Calculated properties

gas-phase abstraction Ni(EtCp)2 + H → Ni(cyclo[C(CH2CH2)CHCHCHCH])(EtCp) + H2 / ωB97X-D3(BJ) / first reactant's reacting C–H bond length: 1.10 Å / C–H Mayer bond order in the first reactant (reacting bond): 0.97 / Hirshfeld atomic charge on nickel in reactant 1: 0.22 e / Hirshfeld partial charge on C at the reaction center of the first reactant: -0.12 e
pre-abstraction complex for Al(C2H5)3 + CH3 → Al(CH3CH)(C2H5)2 + CH4 (gas phase), spin doublet / ωB97X-D3(BJ) / C-H bond length (bond that breaks during the reaction): 1.11 Å / Mayer bond index of the C-H bond that the reaction cleaves: 0.90 / separation of the carbon and hydrogen atoms between which the reaction forms a bond: 3.24 Å / Mayer bond order of the new C–H bond made by the reaction: 0.00
gas-phase reaction Si(OCH3)3(CH2CH2CH3) + Si(O)(OSiH3)3 → Si(OCH3)3(CHCH2CH3) + Si(OH)(OSiH3)3, second reactant: a molecular model of a non-bridging oxygen, which is an Si-O radical; surface modeled: silica / ωB97X-D3(BJ) / first reactant's reacting C–H bond length: 1.10 Å / C–H Mayer bond order in the first reactant (reacting bond): 0.90 / Hirshfeld partial charge on C at the reaction center of the first reactant: -0.19 e
transition state of the gas-phase abstraction Ru(CH2CHCHCH2)(PhEt) + OH → Ru(cyclo[C(CH2CH2)CHCHCHCHCH])(CH2CHCHCH2) + H2O, doublet path; PhEt: ethylbenzene / ωB97X-D3(BJ) / distance between the C and H atoms of the bond being broken: 1.23 Å / bond order (Mayer) of the C–H bond undergoing cleavage: 0.66 / interatomic distance R(O-H) of the incipient bond: 1.29 Å / MBO(O···H) for the bond being formed: 0.41
transition state of the gas-phase abstraction Pt(MeCp)(CH3)3 + NH2 → Pt(cyclo[C(CH2)CHCHCHCH])(CH3)3 + NH3, on the doublet surface / ωB97X-D3(BJ) / distance between the C and H atoms of the bond being broken: 1.28 Å / bond order (Mayer) of the C–H bond undergoing cleavage: 0.60 / interatomic distance R(N-H) of the incipient bond: 1.32 Å / MBO(N···H) for the bond being formed: 0.47
transition state of the gas-phase abstraction Ir(MeCp)(chd) + CH3 → Ir(cyclo[C(CH2)CHCHCHCH])(chd) + CH4, doublet path; chd: 1,3-cyclohexadiene / ωB97X-D3(BJ) / distance between the C and H atoms of the bond being broken: 1.30 Å / bond order (Mayer) of the C–H bond undergoing cleavage: 0.56 / interatomic distance R(C-H) of the incipient bond: 1.39 Å / MBO(C···H) for the bond being formed: 0.50
product complex of the gas-phase abstraction Ru(C2H5)Cp(CO)2 + OH → Ru(CH3CH)Cp(CO)2 + H2O, spin doublet / ωB97X-D3(BJ) / C-H bond length (bond that breaks during the reaction): 2.07 Å / Mayer bond index of the C-H bond that the reaction cleaves: 0.11 / separation of the oxygen and hydrogen atoms between which the reaction forms a bond: 0.98 Å / Mayer bond order of the new O–H bond made by the reaction: 0.95
gas-phase reaction CH3C(O)OH + Si(O)(OSiH3)3 → CH2C(O)OH + Si(OH)(OSiH3)3, second reactant: a molecular model of a non-bridging oxygen, which is an Si-O radical; surface modeled: silica / ωB97X-D3(BJ) / first reactant's reacting C–H bond length: 1.10 Å / C–H Mayer bond order in the first reactant (reacting bond): 0.95 / Hirshfeld partial charge on C at the reaction center of the first reactant: -0.11 e
reactant complex of the gas-phase abstraction Ir(EtCp)(chd) + OH → Ir(cyclo[C(CH2CH2)CHCHCHCH])(chd) + H2O, doublet; chd: 1,3-cyclohexadiene / ωB97X-D3(BJ) / C-H bond length (bond that breaks during the reaction): 1.10 Å / Mayer bond index of the C-H bond that the reaction cleaves: 0.97 / separation of the oxygen and hydrogen atoms between which the reaction forms a bond: 2.49 Å / Mayer bond order of the new O–H bond made by the reaction: 0.00
transition state of the gas-phase abstraction Pt(CH3)2(cod) + H → Pt(cyclo[CH2CH2CHCHCH2CHCHCH])(CH3)2 + H2, doublet path; cod: 1,5-cyclooctadiene / ωB97X-D3(BJ) / distance between the C and H atoms of the bond being broken: 1.28 Å / bond order (Mayer) of the C–H bond undergoing cleavage: 0.56 / r_H–H (bond being formed): 1.01 Å / Mayer bond order for the newly forming hydrogen–hydrogen bond: 0.42
gaseous CH3Cl / PBE0-D3(BJ) / C-H bond length: 1.09 Å / C-Cl bond length: 1.77 Å
transition state of the gas-phase abstraction Rh(cod)Cp + H → Rh(cyclo[CH2CH2CHCHCH2CHCHCH])Cp + H2, doublet path; cod: 1,5-cyclooctadiene / ωB97X-D3(BJ) / distance between the C and H atoms of the bond being broken: 1.28 Å / bond order (Mayer) of the C–H bond undergoing cleavage: 0.56 / r_H–H (bond being formed): 1.02 Å / Mayer bond order for the newly forming hydrogen–hydrogen bond: 0.41
gas-phase reaction Si(CH3)3(NHSi(CH3)3) + Si(O)(OSiH3)3 → Si(CH2)(CH3)2(NHSi(CH3)3) + Si(OH)(OSiH3)3, second reactant: a molecular model of a non-bridging oxygen, which is an Si-O radical; surface modeled: silica / ωB97X-D3(BJ) / first reactant's reacting C–H bond length: 1.10 Å / C–H Mayer bond order in the first reactant (reacting bond): 0.93 / Hirshfeld partial charge on C at the reaction center of the first reactant: -0.24 e
product complex of the gas-phase abstraction Pt(acac)2 + OH → Pt(CH3C(O)CHC(CH2)O)(acac) + H2O, doublet; acac: acetylacetonate / ωB97X-D3(BJ) / C-H bond length (bond that breaks during the reaction): 4.34 Å / Mayer bond index of the C-H bond that the reaction cleaves: 0.00 / separation of the oxygen and hydrogen atoms between which the reaction forms a bond: 0.96 Å / Mayer bond order of the new O–H bond made by the reaction: 0.99
gas-phase abstraction Pt(CH3)2(cod) + Cl → Pt(CH2)(CH3)(cod) + HCl, cod: 1,5-cyclooctadiene / ωB97X-D3(BJ) / first reactant's reacting C–H bond length: 1.10 Å / C–H Mayer bond order in the first reactant (reacting bond): 0.96 / Hirshfeld atomic charge on platinum in reactant 1: 0.36 e / Hirshfeld partial charge on C at the reaction center of the first reactant: -0.27 e
reactant complex of the gas-phase abstraction Cu(iPr-amd) + OH → Cu(CH3CH(CH3)NC(CH2)NCH(CH3)CH3) + H2O, doublet; iPr-amd: N,N'-diisopropylacetamidinate / ωB97X-D3(BJ) / C-H bond length (bond that breaks during the reaction): 1.10 Å / Mayer bond index of the C-H bond that the reaction cleaves: 0.94 / separation of the oxygen and hydrogen atoms between which the reaction forms a bond: 5.97 Å / Mayer bond order of the new O–H bond made by the reaction: 0.00
reactant complex of the gas-phase abstraction Pt(CH3)2(cod) + H → Pt(cyclo[CH2CH2CHCHCH2CHCHCH])(CH3)2 + H2, doublet; cod: 1,5-cyclooctadiene / ωB97X-D3(BJ) / C-H bond length (bond that breaks during the reaction): 1.10 Å / Mayer bond index of the C-H bond that the reaction cleaves: 0.94 / internuclear distance R(H–H) of the bond created by the reaction: 2.72 Å / Mayer bond index for the H-H bond formed by the reaction: 0.00
gas-phase abstraction Ru(C2H5)Cp(CO)2 + Cl → Ru(C2H4)Cp(CO)2 + HCl / ωB97X-D3(BJ) / first reactant's reacting C–H bond length: 1.10 Å / C–H Mayer bond order in the first reactant (reacting bond): 0.97 / Hirshfeld atomic charge on ruthenium in reactant 1: 0.33 e / Hirshfeld partial charge on C at the reaction center of the first reactant: -0.14 e
transition state of the gas-phase abstraction Rh(cod)Cp + OH → Rh(cyclo[CH2CH2CHCHCH2CHCHCH])Cp + H2O, doublet path; cod: 1,5-cyclooctadiene / ωB97X-D3(BJ) / distance between the C and H atoms of the bond being broken: 1.34 Å / bond order (Mayer) of the C–H bond undergoing cleavage: 0.54 / interatomic distance R(O-H) of the incipient bond: 1.27 Å / MBO(O···H) for the bond being formed: 0.43
oxidative addition (OA) saddle point of the gas-phase reaction RhCl(PF3) + CH4 → RhH(CH3)Cl(PF3), on the triplet surface / ωB97X-D3(BJ) / distance between the C and H atoms of the bond being broken: 1.85 Å / bond order (Mayer) of the C–H bond undergoing cleavage: 0.20 / interatomic distance R(Rh-C) of the incipient bond: 2.10 Å / MBO(Rh···C) for the bond being formed: 0.83 / interatomic distance R(Rh-H) of the incipient bond: 1.56 Å / MBO(Rh···H) for the bond being formed: 0.72
complex formed between CH3CH2OH and Si(O)(OSiH3)3 in the gas phase before they react to yield CH2CH2OH and Si(OH)(OSiH3)3, doublet; second reactant: a molecular model of a non-bridging oxygen, which is an Si-O radical; surface modeled: silica / ωB97X-D3(BJ) / C-H bond length (bond that breaks during the reaction): 1.10 Å / Mayer bond index of the C-H bond that the reaction cleaves: 0.96 / separation of the oxygen and hydrogen atoms between which the reaction forms a bond: 2.77 Å / Mayer bond order of the new O–H bond made by the reaction: 0.00
the reactant complex of the gas-phase abstraction Ru(C2H5)Cp(CO)2 + H → Ru(CH3CH)Cp(CO)2 + H2, doublet / ωB97X-D3(BJ) / C-H bond length (bond that breaks during the reaction): 1.10 Å / Mayer bond index of the C-H bond that the reaction cleaves: 0.94 / internuclear distance R(H–H) of the bond created by the reaction: 3.11 Å / Mayer bond index for the H-H bond formed by the reaction: 0.00
the reactant complex of the gas-phase abstraction Ru(C6H6)(chd) + CH3 → Ru(cyclo[CH2CHCHCHCHCH])(C6H6) + CH4, doublet; chd: 1,3-cyclohexadiene / ωB97X-D3(BJ) / C-H bond length (bond that breaks during the reaction): 1.10 Å / Mayer bond index of the C-H bond that the reaction cleaves: 0.94 / separation of the carbon and hydrogen atoms between which the reaction forms a bond: 3.18 Å / Mayer bond order of the new C–H bond made by the reaction: 0.00
transition state of the gas-phase abstraction Ir(MeCp)(chd) + H → Ir(cyclo[CH2CHCHCHCHCH])(MeCp) + H2, doublet path; chd: 1,3-cyclohexadiene / ωB97X-D3(BJ) / distance between the C and H atoms of the bond being broken: 1.30 Å / bond order (Mayer) of the C–H bond undergoing cleavage: 0.52 / r_H–H (bond being formed): 0.98 Å / Mayer bond order for the newly forming hydrogen–hydrogen bond: 0.44